Computed values

| Crystal | Symmetry | Case | Functional | Remark | Result |
|---|---|---|---|---|---|
| InGaZnO4 in a low-density amorphous state at 5.53 g/cm³ | - | O atom (bonded to 1 In, 2 Ga and 1 Zn; 2.29 Å from the defect) at interstitial H (charge -1; as a hydroxyl; nearest metals Zn at 2.5 Å, Ga at 2.6 Å, In at 2.7 Å, Zn at 2.8 Å and Ga at 3.0 Å) | HSE06 on r2SCAN geometries | such values missed their lab check; a learned potential made the glass; the structure isn't a minimum in HSE06; metals trap two of the electrons, and in HSE06 such forms are almost never as stable as charge +1; includes a lasting rearrangement of the glass | nuclear quadrupole coupling constant C_Q of ¹⁷O -2.21 MHz |
| a-GaZnO (Ga:Zn = 2:1) | - | Zn atom (neighbours O at 1.92, 1.97, 2.01 and 2.45 Å; nearest metal Zn at 2.93 Å; 3.8 Å from the defect) at an O vacancy holding one H (charge 0; as H on metal; the missing O was bonded to 2 Ga and 1 Zn; nearest metals Zn at 1.8 Å, Ga at 1.8 Å, Ga at 2.4 Å, Ga at 3.0 Å and Ga at 3.3 Å) | DFT-r2SCAN | a learned potential made the glass; this form is never the stable one in HSE06 | integrated s spin density within the atom's PAW sphere -0.003 electrons; l = 1 projected spin population in the atom's PAW augmentation sphere -0.002 electrons; spin-up minus spin-down d occupation in the atom's PAW sphere 0.002 electrons |
| bare W(110) | - | ordered monolayer of the amine C12H27N (R-NH2 → RNH2*, R = dodecyl), 4.72 molecules per nm², 1 per cell | optB88-vdW on rev-vdW-DF2 geometries | not checked against measurements | reaction energy per molecule relative to the uncoated surface and gas-phase molecules (negative = favorable) -2.45 eV |
| gas-phase reaction Si(CH3)3(OC(CF3)(CHC(CF3)(O))) → Si(CH3)3(OC(CF3)(CHCO)) + CF3 | - | - | a collision-limit estimate on ωB97M(2)//PBE0-D3(BJ) with Lindemann falloff | not checked against measurements | log10 of the upper limit to the rate constant in s⁻¹ at 300 °C in 100 Pa of N2 -11.1 |
| α-cristobalite SiO2 (101) with silanol number α_OH = 4.9 nm⁻² (single silanols) | - | C atom (in a molecule with no bond to the surface; bonded to H and 2 C; one of 5 alike) of intact adsorbed SiPh(OMe)3, surface coverage 0.61 nm⁻² | r2SCAN ΔSCF on r2SCAN+rVV10 geometries | its lab check passed, but had no case like this | carbon 1s ionisation energy referred to the adsorbate-free surface's vacuum level after calibration against a single measured line 290.96 eV |
| a 5-atom Ru cluster on TiN(111), with a full layer of O in the places of the next N | - | lowest flat-lying form | r2SCAN+rVV10 | an idealized termination | minimum intra-cluster Ru-Ru bond length 2.26 angstrom; nearest-neighbour distance to surface O 1.94 angstrom; net Bader charge of the cluster 1.69 e; net Hirshfeld spin moment of the cluster 0.4 Bohr magnetons; cluster adhesion energy referenced to the unrelaxed gas-phase cluster in its supported shape (positive means bound) 4.83 eV |
| wurtzite GaN with Sc on 8.33% of the cation sites | - | stress-free, one quasi-random Ga44Sc4N48 cell, single domain | DFT (LDA) | the same calculation in r2SCAN+rVV10 missed its lab check | 33 component of the piezoelectric strain tensor d 4.1 pm/V; 31 component of the piezoelectric strain tensor d -2.0 pm/V; 15 component of the piezoelectric strain tensor d -3.5 pm/V; effective piezoelectric coefficient d33,f of a clamped film along c 2.85 pm/V |
| a-GaZnO (Ga:Zn = 5:1) | - | O atom (bonded to 3 Ga; 3.00 Å from the defect) at interstitial H (charge -1; as a hydroxyl; nearest metals Ga at 2.4 Å, Ga at 2.6 Å, Ga at 2.6 Å, Ga at 2.8 Å and Zn at 2.8 Å) | DFT-r2SCAN | not checked against measurements; a learned potential made the glass; it may ionize in a larger cell; metals trap two of the electrons, and in HSE06 such forms are almost never as stable as charge +1; includes a lasting rearrangement of the glass; without the cell's charged background, about 0.2 eV higher per unit of positive charge; with the core hole its sign may differ | O 1s XPS binding energy shift (initial-state approximation) referenced to the mean of all O sites in the defect-free film -0.43 eV; initial-state contribution to the O 1s binding energy shift, referenced to the same atom with no defect present -0.48 eV |
| neutral Se atom interacting with a neutral Pb atom in vacuum | - | spin treatment: unrestricted, state: lowest found | scalar-relativistic ωB97M-V | unlike r2SCAN's | number of excess majority-spin electrons at a distance of 0.5 Å 2; number of excess majority-spin electrons at a distance of 0.6 Å 0.00 |
| HfSiO4 | I41/amd | Zn on Hf's site, in its lowest form at each charge | DD-r2SCAN | not checked against measurements | lowest principal value of the force dipole tensor at defect charge q = -2, Fermi level at the top of the valence band (positive when it dilates the crystal) 1.5 eV; median eigenvalue of P_ij for q = -2 and E_F = E_v (positive = lattice expansion) 1.5 eV; highest elastic dipole principal value for the defect with charge -2, Fermi level at the top of the valence band (expansion positive) 9.5 eV |
| the reactant complex of the gas-phase oxidative addition W(CO)5 + HCl → WHCl(CO)5 | - | singlet | PBE0-D3(BJ)//ωB97X-D3(BJ) | not checked against measurements | enthalpy minus the summed enthalpies of the isolated reactants, all at 298 K -62.3 kJ mol⁻¹ |
| gas-phase reaction Si(CH3)3(N(CH3)2) + Si(NH2)(OSiH3)3 → Si(CH3)3(NH2) + Si(OSiH3)3(N(CH3)2) | - | second reactant: a molecular model of an amino group on oxide; surface modeled: silicon oxynitride | PBE0-D3(BJ)//ωB97X-D3(BJ) | not checked against measurements | ΔH_r(T = 298 K) -3.7 kJ mol⁻¹ |
| F-adsorbed fcc Rh(100), 1 F atom per simulation cell | - | surface cell area 116 Å² | DFT-r2SCAN | - | average Rh–F bond length between deposited atoms and the substrate 2.09 angstrom |
| amorphous WO3 with an OH density of 4.1 nm⁻², as a model of native W oxide | - | reaction O-H* + MoOCl4 → O-MoCl4(OH)*, 1.46 nm² supercell | ωB97M-V//r2SCAN+rVV10 | not checked against measurements; one patch of a glass that a learned potential made; other bonds change too | ΔE_rxn (separated reactants → adsorbed products) 0.00 eV |
| amorphous Al2O3 surface with F at an areal density of 7.2 atoms/nm² | - | surface Al atom (bonded to F and 4 O, and to F of the adsorbate; 1.8 Å below the adsorbate-free surface's top heavy atom) beside intact adsorbed MoF6, surface coverage 0.90 nm⁻² | HSE06 ΔSCF on r2SCAN+rVV10 geometries | its lab check passed, but had no case like this; one small patch, and a learned potential made the glass; the surface is metastable, as it has a lower form; its calibration, in a metal, may not carry over; at best metastable, as a reacted form is lower | aluminum 2p3/2 ionisation energy referred to the adsorbate-free surface's vacuum level after calibration against a single measured line 82.05 eV |
| the reaction cyclo[C(C(C)(CH2))CHCHCCHCH]* → cyclo[C(C(C)(CH))CHCHCCHCH]* + H* on Ru(10-11) | - | - | RPBE//rev-vdW-DF2 | not checked against measurements | energy of reaction with all species adsorbed separately 0.04 eV |
| Gd-doped wurtzite Ga0.75Sc0.25N with Gd on 16.7% of cation sites | - | 0 GPa, one Ga28Sc12Gd8N48 quasirandom supercell, spatially uniform +P to −P switching through P6_3/mmc | DFT-r2SCAN | - | half of the polarisation reversal 2P_s along the c-axis 104.8 μC cm⁻² |
| gas-phase reaction Si(iBu)(NMe2)3 → SiH(NMe2)3 + Me2C=CH2 | - | - | r2SCAN-D4//PBE0-D3(BJ) | not checked against measurements | 298 K reaction enthalpy 105.9 kJ mol⁻¹ |
| monocation [HfF(OH)2(H2O)4]⁺ in water solution | - | pentagonal dipyramidal, spin singlet | ωB97M-V/SMD//B3LYP-D4 with no outer waters | - | IAO charge on Hf 1.75 e; IAO charge on the F ligand -0.58 e; average intrinsic atomic orbital (IAO) charge per OH ligand -0.48 e; mean IAO charge of the aqua ligands 0.20 e; IAO partial charge of the most positively charged hydrogen atom 0.442 e |
| wurtzite AlN | - | antisite nitrogen on the aluminum sublattice, charge -1, spin 1/2, about Cs symmetry, nucleus: Al with 4 N at 1.87 to 1.95 Å, 2.33 Å from the atom with the most spin, mean of 2 alike | DFT-HSE06 | the isotropic part lacks core polarization | ²⁷Al isotropic hyperfine coupling constant 12.0 MHz; ²⁷Al anisotropic hyperfine constant b (A∥ = a + 2b) 1.72 MHz |
| gas-phase reaction Sc(OEt)3 → Sc(OEt)2 + OEt | - | - | ωB97M(2)//PBE0-D3(BJ) | not checked against measurements | DH_298 (bond dissociation enthalpy) 467.4 kJ mol⁻¹ |
| gas-phase dissociative ionization e⁻ + Te(SiMe3)Cl → TeCl⁺ + SiMe3 + 2 e⁻ | - | - | CCSD(T)//ωB97X-D3(BJ) | not checked against measurements | thermodynamic threshold (T = 0 K) 11.69 eV |
| the reaction cyclo[C(CH2CH3)(SiH2)CHCHCHCH]* → cyclo[C(CH2CH3)(SiH)CHCHCHCH]* + H* on Ni-terminated δ-Ni2Si(100) (axes b < a < c) | - | - | RPBE//rev-vdW-DF2 | not checked against measurements | energy of reaction with all species adsorbed separately 0.00 eV |
| (Lu, Ta) co-doped monoclinic ZrO2 (P21/c) with 6.25% Lu and 6.25% Ta on the cation sites | - | unstressed, disorder represented by a single Zr28Lu2Ta2O64 quasirandom cell | DFT-HSE06 | not checked against measurements | shortest cell edge in the pseudocubic setting 5.151 angstrom; intermediate-length cell edge in the pseudocubic setting 5.197 angstrom; longest edge of the pseudocubic cell 5.325 angstrom |